DFT results

amorphous InGaZnO4 with a low mass density of 5.53 g cm⁻³, Zn atom (bonded to 4 O; 3.55 Å from the defect) at interstitial H (charge +1; as a hydroxyl; nearest metals Zn at 2.4 Å, Ga at 2.5 Å, Ga at 2.5 Å, In at 2.6 Å and In at 3.0 Å) by r2SCAN (remark: such values missed their lab check; a learned potential made the glass) → electric quadrupole interaction constant C_Q(⁶⁷Zn) 19.9 MHz, quadrupolar asymmetry parameter ηQ 0.39